Calculated properties

lutetium(III) fluoride (No. 221), neutral vacant lutetium site (Va_{Lu}), calculated in a cell of 32 atoms; r2SCAN+D3(BJ)-ATM; theoretical max. energy gap near EF: 5.070 eV; theoretical gap between the highest occupied and lowest unoccupied levels: 1.736 eV
Bi₃Te₂Se₂ (No. 12); DFT (LDA); average DOS within approximately ±0.4 eV of the Fermi level: 0.370 states/eV per atom; shear modulus (VRH average): 11.86 GPa; VRH-averaged elastic modulus E: 31.97 GPa; νH: 0.348